We ran r2SCAN+rVV10 on Me2S2 adsorbed on α-cristobalite SiO2(101) with 4.9 single silanols per nm² (coverage 0.61 × 10¹⁴ cm⁻², molecular state) and found that its deformation energy of the surface is 0.14 eV, its deformation energy of the adsorbate is 0.01 eV, its interaction energy of the deformed adsorbate and surface is -0.75 eV and its nonlocal dispersion term of the adsorption energy is -0.23 eV.